In$_{2}$Bi$_{3}$Sb (indium bismuth antimonide) (P$\bar{6}$m2), uniaxially strained by -4.5% along [0001]
functional: SCAN
remark: doubtful: the k-mesh, or the interpolation on it, may be too coarse
near-Fermi-level density of states (DOS, window half-width ≈ 0.2 eV): 0.458 states/eV per atom

intermetallic InScBi (P4/nmm)
functional: SCAN
near-Fermi-level density of states (DOS, window half-width ≈ 0.2 eV): 0.815 states/eV per atom

Sn$_{3}$SiC (Ima2), at a pressure of 4 GPa
functional: DFT-LDA
remark: doubtful
near-Fermi-level density of states (DOS, window half-width ≈ 0.2 eV): 0.292 states/eV per atom

intermetallic Ba$_{2}$Pd$_{4}$Zn$_{3}$Ga (P$\bar{4}$m2)
functional: DFT (PBEsol)
near-Fermi-level density of states (DOS, window half-width ≈ 0.2 eV): 0.497 states/eV per atom